{"formula": "an O vacancy with 2 N in place of 2 O beside it near the interface of amorphous HfO2 on amorphous InGa3Zn2O8", "case": "0.7 Å into the amorphous InGa3Zn2O8 from interface 1", "xc": "HSE06", "remark": "one site in one model; shallow levels aren't counted; the defect moves or rebonds away from this site; includes a wider rearrangement of the stack", "equilibrium charge state for EF = E_VBM of a-InGa3Zn2O8 [e]": 4, "stable charge state at the CBM of amorphous InGa3Zn2O8 [e]": 0.00}